compound  symmetry  functional  donor level depth EC − ED (hydrogenic model) [meV]  orbit radius of a donor electron in the hydrogenic model [Å]  static relative permittivity εr screening a point charge
SiO₂  #141  DFT (r2SCAN)  97.09  8.3  8.8
Li₁₂InAl₃Sb₈  #81  r²SCAN+rVV10  29.5  17.5  13.8
LiIn₂AsSe₂  #119  r²SCAN+rVV10  15.2  45.5  10.4
Ca₃Mg₅S₈  #166  DFT (r2SCAN)  24.8  19.7  14.6
Ca₄Ga₇AlO₁₆  #4  DFT (r2SCAN)  61.46  10.6  11.2
Mg3CdIn8S16  P2/m  r²SCAN+rVV10  14.3  39.0  12.8
Ag₂PbO₂  #15  DFT (r2SCAN)  62.2  10.0  11.7
Zn₆In₅GaAs₆Te₆  #1  r²SCAN+rVV10  5.2  105.1  13.1
alpha-BaCu₂Se₂  -  DFT (r2SCAN)  12.5  33.9  16.7
Li₃AlSb₂  #122  DFT (r2SCAN)  26.5  20.4  13.2
MgHg₂ZnGa₆As₆Se₄  #6  r²SCAN+rVV10  4.9  107.5  13.7
Zn2InAsSe2  Imm2  r²SCAN+rVV10  9.6  66.6  11.3
HgCdBe₃Se₅  #4  r²SCAN+rVV10  31.7  21.8  10.5
MgCdHf₂N₄  #13  DFT (r2SCAN)  1.0  78.0  87.3
CuGaTeS  #9  r²SCAN+rVV10  11.7  50.7  12.1
Pb₂YSbO₆  #13  DFT (r2SCAN)  2.7  48.6  55.9
sphalerite (ZnS)  -  DFT (r2SCAN)  40.0  21.1  8.5
Mg₃In₂P₄  #112  DFT (r2SCAN)  9.3  55.8  13.9
HgZn₃Si₄As₈  #17  DFT (r2SCAN)  5.7  88.4  14.2
MgCd₂Te₃  #9  r²SCAN+rVV10  23.6  33.2  9.2
ZnSiAs₂  #112  DFT (r2SCAN)  14.5  38.3  12.9
ZnGa2GeAs4  I-4  DFT (r2SCAN)  2.6  188.5  14.8
Ag₂Al₂TeS₃  #5  DFT (r2SCAN)  47.5  18.0  8.4
Ca₃Ga₂Ge₄O₁₄  #150  DFT (r2SCAN)  27.0  15.2  17.9